{"formula": "YAgTe2", "sg": "P-42_1m", "case": "V_{Y}", "xc": "r2SCAN+rVV10 with HSE06 band edges", "triple acceptor level (2-/3-) above E_v [eV]": 0.20, "triple acceptor level (2-/3-) below E_c [eV]": 1.25}
{"formula": "Ca4GeP4", "sg": "P4_2/nmc", "case": "P_{i}", "xc": "r2SCAN with HSE06 band edges", "donor level (+/0) above E_v [eV]": 0.78, "donor ionization energy (+/0) [eV]": 0.03}
{"formula": "HgP2", "sg": "Pna2_1", "case": "O_{P}, 4a site at (0.01, 0.73, 0.15)", "xc": "HSE06", "transition level (+/-) above E_v [eV]": 1.20, "transition level (+/-) below E_c [eV]": 0.72}
{"formula": "wurtzite-derived Zn3WN4", "case": "Li_{Zn}, 2a site at (0, 0.17, 0)", "xc": "HSE06", "acceptor ionization energy (0/-) [eV]": 0.12, "acceptor level (0/-) below E_c [eV]": 3.72}